{"compound": "MoSb", "space_group": "P4/nmm", "method": "r²SCAN+rVV10", "formation enthalpy [eV atom⁻¹]": 0.10}
{"compound": "LaYPdAg", "space_group": "No. 38", "method": "DFT (r2SCAN)", "formation enthalpy [eV atom⁻¹]": -0.55}
{"compound": "Aurivillius-phase BaBi₂Ta₂O₉", "space_group": "No. 139", "method": "DFT (r2SCAN)", "formation enthalpy [eV atom⁻¹]": -2.56}
{"compound": "Ag₂SnSe₃", "space_group": "No. 36", "method": "r²SCAN+rVV10", "formation enthalpy [eV atom⁻¹]": -0.25}
{"compound": "La₄IrPt", "space_group": "No. 12", "method": "DFT (r2SCAN)", "formation enthalpy [eV atom⁻¹]": -0.78}
{"compound": "Rb₂Cl₁₃", "space_group": "No. 2", "method": "r²SCAN+rVV10", "formation enthalpy [eV atom⁻¹]": -0.70}
{"compound": "Ni₄AlSi", "space_group": "No. 26", "method": "DFT (r2SCAN)", "formation enthalpy [eV atom⁻¹]": -0.53}
{"compound": "CoAl₄", "space_group": "No. 65", "method": "DFT (r2SCAN)", "formation enthalpy [eV atom⁻¹]": -0.23, "measured": "CoAl4 (γ): formation enthalpy = -161 kJ/mol"}
{"compound": "FePd₇", "space_group": "No. 139", "method": "DFT (r2SCAN)", "formation enthalpy [eV atom⁻¹]": -0.11}
{"compound": "Sc2TaAg", "space_group": "P4/mmm", "method": "DFT (r2SCAN)", "formation enthalpy [eV atom⁻¹]": -0.04}
{"compound": "SrScPt₂", "space_group": "No. 166", "method": "DFT (r2SCAN)", "formation enthalpy [eV atom⁻¹]": -1.00}
{"compound": "NaAgSnCl6", "space_group": "P-31c", "method": "r²SCAN+rVV10", "formation enthalpy [eV atom⁻¹]": -1.31}
{"compound": "Ca₁₀VO₄(PO₄)₅F₂", "space_group": "No. 6", "method": "DFT (r2SCAN)", "formation enthalpy [eV atom⁻¹]": -3.25}
{"compound": "Na₃Sc₃ZrTe₈", "space_group": "No. 166", "method": "r²SCAN+rVV10", "formation enthalpy [eV atom⁻¹]": -1.33}
{"compound": "KTlSiSe₃", "space_group": "No. 12", "method": "r²SCAN+rVV10", "formation enthalpy [eV atom⁻¹]": -0.84}
{"compound": "B-Ho₂O₃", "method": "DFT (r2SCAN)", "formation enthalpy [eV atom⁻¹]": -3.92, "measured": "Ho2O3 (Ia-3): formation enthalpy = -1882 kJ/mol (298 K)"}
{"compound": "AgBi₂InSe₅", "space_group": "No. 36", "method": "r²SCAN+rVV10", "formation enthalpy [eV atom⁻¹]": -0.41}
{"compound": "Mg₂In₇", "space_group": "No. 162", "method": "DFT (r2SCAN)", "formation enthalpy [eV atom⁻¹]": -0.04}
{"compound": "K₃Eu(PO₄)₂", "space_group": "No. 11", "method": "DFT (r2SCAN)", "formation enthalpy [eV atom⁻¹]": -2.70}
{"compound": "Cs₄AuF", "space_group": "No. 63", "method": "DFT (r2SCAN)", "formation enthalpy [eV atom⁻¹]": -1.02}
{"compound": "LaB₂O₄F", "space_group": "No. 61", "method": "DFT (r2SCAN)", "formation enthalpy [eV atom⁻¹]": -3.22}
{"compound": "CaLa₂SnC", "space_group": "No. 123", "method": "DFT (r2SCAN)", "formation enthalpy [eV atom⁻¹]": -0.59}
{"compound": "NaLiAs₂S₄", "space_group": "No. 1", "method": "DFT (r2SCAN)", "formation enthalpy [eV atom⁻¹]": -0.70}
{"compound": "Ta2NbIn", "space_group": "P4/mmm", "method": "DFT (r2SCAN)", "formation enthalpy [eV atom⁻¹]": -0.02}